DFT results

At the r2SCAN+rVV10 level, tetrakis(dimethylamido)hafnium adsorbed on a full inhibitor layer of iodoethane (bound by EtI → C2H4* + I* + ½ H2; 2.7 per nm²), less one molecule per cell, on W(110) (clean surface) (1.48 nm² of surface per supercell) (remark: not checked against measurements; the reference layer relaxed to a lower form) shows a molecular adsorption energy (negative if bound) of -1.06 eV.

According to HSE06-D3(BJ)//r2SCAN+rVV10, (ethylcyclopentadienyl)(pyrrolyl)ruthenium adsorbed on amorphous Al2O3 surface bearing 7.2 OH groups per nm² (1.11 nm² of surface per supercell) (remark: not checked against measurements; one patch of a glass that a learned potential made; the slab has a lower form) has a molecular adsorption energy (negative if bound) of -2.07 eV.

At the optB88-vdW//r2SCAN+rVV10 level, tetrakis(tert-butoxo)hafnium adsorbed on a full inhibitor layer of 3-hexyne (bound by hexyne → C6H9* + ½ H2; 3.2 per nm²), less one molecule per cell, on Ru(0001) (clean surface) (1.57 nm² of surface per supercell) (remark: not checked against measurements) shows a molecular adsorption energy (negative if bound) of -1.12 eV.

At the rev-vdW-DF2//r2SCAN+rVV10 level, tetraisopropoxohafnium adsorbed on SiOCH, modeled as methylated amorphous SiO2 with 2.8 Si-CH3 and 1.4 OH per nm² (1.45 nm² of surface per supercell) (remark: not checked against measurements; one patch of a glass that a learned potential made; the slab may have a lower form) shows a molecular adsorption energy (negative if bound) of -1.19 eV.

According to optB88-vdW//r2SCAN+rVV10, MoF6 adsorbed on a full inhibitor layer of butanethiol (bound by BuSH → C4H9S* + ½ H2; 5.6 per nm²), less one molecule per cell, on pristine (100) surface of TiN (1.78 nm² of surface per supercell) (remark: not checked against measurements; it binds more strongly between the inhibitors; the adsorbed precursor is ionized, so this holds only at about one per cell; the reference layer relaxed to a lower form) has a molecular adsorption energy (negative if bound) of -1.12 eV.

At the optB88-vdW//r2SCAN+rVV10 level, tetrakis(dimethylamido)titanium adsorbed on Cu2O(100) surface bearing 5.6 bridging OH groups per nm², representing the native oxide of copper (1.43 nm² of surface per supercell) (remark: not checked against measurements) shows a molecular adsorption energy (negative if bound) of -1.19 eV.

At the optB88-vdW//r2SCAN+rVV10 level, HfCl4 adsorbed on a full inhibitor layer of aniline (bound by aniline + OH* → C6H6N* + H2O; 4.3 per nm²) on amorphous InGaZnO4 surface bearing 6.9 OH groups per nm² (1.16 nm² of surface per supercell) (remark: not checked against measurements; one patch of a glass that a learned potential made; the slab has a lower form) shows a molecular adsorption energy (negative if bound) of -0.67 eV.

At the rev-vdW-DF2//r2SCAN+rVV10 level, bis(ethylcyclopentadienyl)ruthenium adsorbed on a full inhibitor layer of butylphosphonic acid (bound by BuPO3H2 + OH* → PC4H10O3* + H2O; 3.4 per nm²) on amorphous TiO2 with 4.1 OH per nm² (1.46 nm² cell) (remark: not checked against measurements; one patch of a glass that a learned potential made) shows a molecular adsorption energy (negative if bound) of -0.81 eV.

According to ωB97M-V//r2SCAN+rVV10, H2 adsorbed on β-Si3N4(0001) with 6.0 OH and 6.0 NH per nm², carrying the product of O-H* + MoO2(acac)2 → O-MoO2(acac)* + Hacac (1.50 nm² of surface per supercell) (remark: not checked against measurements; the slab has a lower form) has a molecular adsorption energy (negative if bound) of -0.05 eV.

According to RPBE//r2SCAN+rVV10, chlorotrimethylsilane adsorbed on Cu(111) (clean surface) (0.88 nm² of surface per supercell) (remark: not checked against measurements) has a molecular adsorption energy (negative if bound) of 0.39 eV.

At the rev-vdW-DF2//r2SCAN+rVV10 level, MoCl5 adsorbed on a full inhibitor layer of acetylacetone (enol) (bound by Hacac → C5H7O2* + ½ H2; 2.7 per nm²), less one molecule per cell, on bare Co(0001) (1.47 nm² cell) (remark: not checked against measurements; the inhibitors move aside, over an unknown barrier) shows a molecular adsorption energy (negative if bound) of -3.99 eV.

According to rev-vdW-DF2//r2SCAN+rVV10, MoO2Cl2 adsorbed on a full inhibitor layer of acetic acid (bound by AcOH + OH* → C2H3O2* + H2O; 4.5 per nm²) on hydroxylated m-ZrO2(-111) surface (4.5 bridging OH/nm²) (1.33 nm² of surface per supercell) (remark: not checked against measurements; includes a rearrangement of the surface) has a molecular adsorption energy (negative if bound) of -1.36 eV.

According to r2SCAN+rVV10, MoO2Cl2 adsorbed on a full inhibitor layer of trimethoxy(propyl)silane (bound by Si(nPr)(OMe)3 → SiC5H13O2* + CH2O* + ½ H2; 2.0 per nm²), less one molecule per cell, on Mo(110) (clean surface) (1.54 nm² of surface per supercell) (remark: not checked against measurements) has a molecular adsorption energy (negative if bound) of -5.41 eV.

According to r2SCAN+rVV10, trimethoxy(phenyl)silane adsorbed on amorphous HfO2 surface bearing 6.7 OH groups per nm² (1.19 nm² of surface per supercell) (remark: not checked against measurements; includes a surface proton's move; one patch of a glass that a learned potential made) has a molecular adsorption energy (negative if bound) of -1.69 eV.